DFT results

Calculations on Ca2PN3 [Cmce] with a calculation of effective masses (r²SCAN on HSE06's structure, without spin-orbit coupling) yield an energy separation between the CBM and the opposite-spin conduction band edge of 0.00 eV, an interband spacing to the next-higher band at the electron band edge of 0.21 eV, a minimum splitting between the top two valence bands near the VBM of 0.03 eV, a m_h* along the lightest direction of 0.42 m0, a highest hole effective mass in any crystal direction of 9.98 m0 and a depth of the highest opposite-spin valence state below the valence band maximum of 0.00 eV.
Calculations on ordered PbCu2Hg0.6Zn0.4S4 [C2] with DFT (r2SCAN) yield a volume per atom of 21.6 A^3/atom.
Calculations on the thallium cadmium telluride Tl2CdTe2 [Ibam] with hybrid DFT (HSE06) yield a theoretical minimum direct band gap of 1.55 eV.
Calculations on Ba2Zr3S8 [C2/m] (start: r²SCAN) with GW (G0W0 from r²SCAN) yield a theoretical energy gap of 2.72 eV.
Calculations on ZnBeSi2N4 [I-4] with HSE06 with spin-orbit coupling where it matters, averaged at 300 K, over all directions yield an average effective mass of holes with the HSE06 hybrid functional of 2.24 m0.
With HSEsol, we obtain for the cesium neodymium oxide CsNdO2 [P63/mmc] an E_form of -2.65 eV atom⁻¹.
Calculations on BaCdS2 [Pnma] with DFT (r2SCAN) yield a magnetic moment per atom of 0.00 μ_B/atom.
With DFT (r2SCAN), we obtain for the Ca-Ag-Al compound CaAg2Al3 [P6/mmm] an incompressibility of 81 GPa.
With DFT (r2SCAN), we obtain for YTa3C4 [R-3m] a G of 202 GPa and a Young's modulus of 486 GPa.
Calculations on the calcium rhodium silicide Ca2Rh3Si [R-3m] with DFT (r2SCAN) yield an E_form of -0.74 eV atom⁻¹.
With DFT (r2SCAN), we obtain for the rhodium tin boride Rh3SnB [Pm-3m] a magnetic moment per atom of 0.00 μ_B/atom.
Calculations on the (10-11) face of Li-Pd-Sn compound Li4PdSn [P3m1] with DFT (r2SCAN) yield a surface energy of 0.69 J m-2.
Calculations on the (010) face of Ca-Cu-In compound CaCuIn2 [Cmcm] with DFT (r2SCAN) (remark: on (010), with the saddle 0.52 eV below the gas) yield a CO2 dissociation barrier starting from the gas-phase molecule at the r2SCAN level of 0.00 eV.
Calculations on the ruthenium indium phosphide RuIn31P32 [Cmm2] with r²SCAN+rVV10 yield an E_form of -0.32 eV atom⁻¹.
With DFT (r2SCAN), we obtain for H_i in Ba-Mg compound BaMg11 [I41/amd] a H–host binding energy for a single guest atom of 0.11 eV, a lattice volume expansion due to a single hydrogen interstitial of 0.8 Å³ and a net cell magnetic moment change ΔM for one added H atom of 0.00 Bohr magnetons.
Calculations on a neutral Al vacancy in AlHf4N3 [P63/mmc] with DFT (r2SCAN) yield a vacancy-induced change in total magnetic moment of 0.00 Bohr magnetons.